Crystal; System; Theory; Result; experiment
c-BN; -1% uniaxial strain along [110]; non-SCC DFTB (tight binding); "energy relative to the unstrained cell 1.355 meV/atom; uniaxial stress, positive in tension -6.960 GPa"; -
rock-salt MgO; at 6 GPa; GLLB-SC; calculated band gap 8.63 eV; MgO (magnesia, Fm-3m) at ambient pressure: band gap 7.8 eV